* PbSn₂HgTe₄ (space group P2/m): HISS density of states N(E) averaged over approximately E_F ± 0.4 eV 0.226 states/eV per atom
* Sr2RuZnO6 (space group I4/m), neutral Zn vacancy, 40-atom cell: GAM density of states N(E) averaged over approximately E_F ± 0.4 eV 0.379 states/eV per atom, spin polarisation near the Fermi level 74.72 %, total spin moment m_s of the cell 6.001 μB, largest local magnetic moment (spin contribution) 1.151 μB
* Hf₂CuAs₄ (space group P4̄m2), neutral As on the Cu site, cell size N_atoms = 28: r²SCAN density of states N(E) averaged over approximately E_F ± 0.4 eV 0.319 states/eV per atom
* Ba₂YS₃ (space group C2/m): SG4 density of states N(E) averaged over approximately E_F ± 0.4 eV 0.320 states/eV per atom
* phi-AgIn2 (space group I4/mcm), Co substituting for In, 1 in 16: r2SCAN+rVV10 density of states N(E) averaged over approximately E_F ± 0.4 eV 0.431 states/eV per atom
* Pd₃NiGe₄ (space group Pm), As at the Ge position (next to 2 Ge, 2 Ni and 4 Pd), substituted fraction x = 1/16: HSE density of states N(E) averaged over approximately E_F ± 0.4 eV 0.248 states/eV per atom
* orthorhombic SrCuO₂: SOGGA11 density of states N(E) averaged over approximately E_F ± 0.4 eV 0.188 states/eV per atom
* Hf₄Ir₃RhCo₄Ga₄ (space group P4̄3m): GGA-PBEsol density of states N(E) averaged over approximately E_F ± 0.4 eV 0.484 states/eV per atom, spin polarisation near the Fermi level 20.72 %, largest local magnetic moment (spin contribution) 0.925 μB, energy of mixing ΔE_mix (reference states: HfRhCoGa and HfIrCoGa, both in space group F4̄3m) -0.145 meV atom⁻¹
* Mg₃Cu₂In₂ (space group P2/m): BEEF-vdW density of states N(E) averaged over approximately E_F ± 0.4 eV 0.334 states/eV per atom
* Ru₂PtNiAl₄ (space group P4/mmm): OFR2 density of states N(E) averaged over approximately E_F ± 0.4 eV 0.330 states/eV per atom
* triclinic niobium trisulfide, Ta at the Nb position (site 1 of 2), substituted fraction x = 1/8: rVV10 density of states N(E) averaged over approximately E_F ± 0.4 eV 0.190 states/eV per atom
* Y₂RuAgC (space group P4/mmm), B at the C position, substituted fraction x = 1/6: GGA-PBEsol density of states N(E) averaged over approximately E_F ± 0.4 eV 0.516 states/eV per atom
* Y₂Sc₂In₂O (space group I4/mmm), W at the Sc position, dopant: W, 25%: SG4 (remark: doubtful: the average over energy may be far from the value at the Fermi level itself, and can even change the other way) density of states N(E) averaged over approximately E_F ± 0.4 eV 0.632 states/eV per atom
* Mg₂In₄Ga (space group P1), Zn at the In position (site 8 of 8), substituted fraction x = 1/16: HSE density of states N(E) averaged over approximately E_F ± 0.4 eV 0.366 states/eV per atom
* HfZn₃Ga₃ (space group R3̄m), Ni at the Zn position, dopant: Ni, 16.7%: vdW-DF3-opt2 density of states N(E) averaged over approximately E_F ± 0.4 eV 0.470 states/eV per atom
* Ca₂Mg₃La (space group P4/mmm): r²SCAN density of states N(E) averaged over approximately E_F ± 0.4 eV 0.887 states/eV per atom